tetragonal Sr4GeTe2 (I-42d, no. 122) / hybrid DFT (HSE06) / calculated smallest direct gap: 1.61 eV / calculated band-gap energy (incl. SOC): 1.47 eV
Mg6B14O25(PO4)Cl (F23) / hybrid DFT (HSE06) / calculated smallest direct gap: 7.12 eV